Calculated properties

rutile SnO2 (space group P42/mnm, No. 136), F atom occupying an O lattice site paired with an In atom occupying a Sn lattice site (F_O–In_Sn), defect charge of 0
functional: r²SCAN
remark: such values missed their lab check, which had only other elements
Sn 3d binding energy shift relative to defect-free bulk in the initial-state approximation (single atom 2.6 Å from the defect centre): 0.27 eV
Sn 3d binding energy shift relative to defect-free bulk in the initial-state approximation (single atom 3.0 Å from the defect centre): 0.35 eV
Sn 3d binding energy shift relative to defect-free bulk in the initial-state approximation (single atom 4.1 Å from the defect centre): -0.26 eV